Simulation summary

HSE06 predicts that the sulfur–sulfur complex (S_O–S_O) in m-HfO2 (remark: the host may rearrange around S_O–S_O(+8); S_O–S_O(+8) may not be converged; a level of S_O–S_O may be missing) has a net spin moment at charge +8 of 0 Bohr magnetons.
r²SCAN with HSE06 band edges gives a native beryllium interstitial (Be_i) in ZnBe2S3 (Fdd2) a number of singly occupied orbitals in the +2 charge state of 0.00, a number of singly occupied orbitals in the +1 charge state of 1, a number of singly occupied orbitals in the 0 charge state of 0.00, a number of singly occupied orbitals in the -1 charge state of 1 and a number of singly occupied orbitals in the -2 charge state of 0.00.
r²SCAN gives an Y4Ni3Pt(001) slab (Pm) (outermost layer Y, subsurface Ni and Pt) a work function Φ of 2.55 eV.
HSE06 gives a native oxygen interstitial (O_i) in ScIn(BO3)2 (R-3) a (+1/0) level relative to the valence band maximum of 0.69 eV, a donor ionization energy (+1/0) of 5.29 eV, a (0/-2) level relative to the valence band maximum of 2.81 eV and a (0/-2) level's depth below the conduction band minimum of 3.17 eV.